{"compound": "InS", "system": "2D form, uniaxial strain ε_yy = +1.6%, y in-plane and ⊥ shortest lattice vector", "method": "r2SCAN+D4", "electron effective mass [m_e]": 0.25}
{"compound": "Cs2NaInCl6", "space_group": "P4/mmm", "system": "at 8 GPa", "method": "LDA", "electron effective mass [m_e]": 0.43}
{"compound": "Zn3Mg3SSe5", "space_group": "Cm, No. 8", "method": "r2SCAN", "electron effective mass [m_e]": 0.17}
{"compound": "TiO2", "space_group": "Fm-3m, No. 225", "system": "at the lattice parameters of ZrO2", "method": "r2SCAN", "electron effective mass [m_e]": 1.09, "lab value": "unstrained TiO2 (anatase, I41/amd): electron mass = 1 m_e (smallest effective mass, slightly oxygen-deficient)"}